Compound, Symmetry, Case, Functional, Remark, Substitutional energy [eV]
ZrCo2, Fd-3m, "Nb(Zr) center, sublattice concentration 1/8", PBE, doubtful: it includes the strain energy of another functional's geometry, 0.60
SnSi5Ge6, Pmm2, "P substituting for Ge (site 4 of 4), 1 in 12", PET-OMAD-S (machine-learned potential), -, 0.05